Ni4Sc3 (R-3); r²SCAN; absorption of a small sphere in water (400 to 700 nm) 16 μm²/μm³; absorption of a small sphere in water (700 to 1350 nm) 5.3 μm²/μm³